Calculated properties

1. Mo(cyclo[CCHCHCHCHCH])(C6H6) adsorbed on Mo(110) precovered with 11.4 O per nm², in-plane cell area 1.75 nm²: RPBE//rev-vdW-DF2 (remark: the same calculation in rev-vdW-DF2 missed its lab check on clean surfaces; the layer rearranges into a higher form than its reference, and a lower one may exist; the layer has a lower arrangement that the search missed) ΔE_f (vs. Mo(s), CH4(g), H2(g)) 15.84 eV
2. single Cu adatom on the Cu_0.75Ag_0.25 surface alloy on Cu(111) (alloyed in the top layer only): r²SCAN+rVV10 (remark: the added element's arrangement is assumed) shortest distance to an Cu atom at the transition state of the lowest-barrier hop 2.21 Å, transition-state height above the clean surface's topmost atom, for the lowest-barrier hop 1.56 Å, net Bader charge at the saddle point of the lowest-energy hopping path 0.09 e, abs(μ_spin) on the adatom (Hirshfeld, easiest-hop saddle) 0.00 Bohr magnetons
3. ZrO2 + 6.25 at.% Gd (cation basis), orthorhombic Pbca, antipolar, with 1.56% of O sites empty to balance the dopant charge, epitaxial constraint: polar phase (111), biaxial strain -1%, orientation of lowest energy for this phase, 1 SQS, Zr30Gd2O63: DFT (r2SCAN) (remark: not checked against measurements) relative energy (polar Pca2_1 film = 0) -3.5 meV per formula unit
4. missing O atom near the interface of amorphous SiO2 with amorphous InGaZnO4, atomistic model 2, 3.2 Å from interface 1 on the amorphous InGaZnO4 side: hybrid DFT (HSE06) (remark: one site in one model; a metastable level; the glass itself may hold the carrier; this method missed its lab check) defect level (+1/0) above E_V of a-InGaZnO4 1.99 eV
5. Al3Sc (Pm-3m), interstitial C, most stable site, C next to 4 Al and 2 Sc, C taken from diamond: PBEsol on rescaled r²SCAN geometries (remark: not checked against measurements) solution energy without ZPE correction 1.06 eV
6. the gas-phase dissociation PtF → Pt + F: ωB97M-V//ωB97X-D3(BJ) (remark: not checked against measurements; a ground state's spin is unsure) BDE(0 K) 3.61 eV
7. amorphous In-Zn mixed oxide with a molar In-to-Zn ratio of 1:2, O atom (neighbours Zn at 1.97 Å (which has 4 O), Zn at 2.01 Å (3 O), In at 2.21 Å (5 O), In at 2.27 Å (6 O); 3.26 Å from the defect) at an O vacancy (charge +1; the missing O was bonded to 3 Zn; nearest metals Zn at 1.7 Å, Zn at 1.8 Å, Zn at 2.1 Å, Zn at 2.9 Å and Zn at 3.2 Å): DFT (r2SCAN) (remark: a learned potential made the glass; it may ionize in a larger cell; this form is never the stable one in HSE06) s-orbital spin population in the atom's PAW sphere 0.006 electrons, p-orbital spin population in the atom's PAW sphere 0.042 electrons
8. amorphous Si3N4 with 4.3 NH2 and 4.3 NH per nm², tetraisopropoxohafnium adsorbed on a full inhibitor layer of acetic acid (bound by AcOH + NH2* → C2H3O2* + NH3; 4.3 per nm²), less one molecule per cell,, 1.16 nm² cell, gas at 10 Pa: transition-state theory on optB88-vdW//r²SCAN+rVV10 (remark: not checked against measurements; crowded by its periodic images; one patch of a glass that a learned potential made; the slab has a lower form; with estimated vibrations) log10 θ_eq of the intact molecule at 250 °C, neglecting reactions -3.5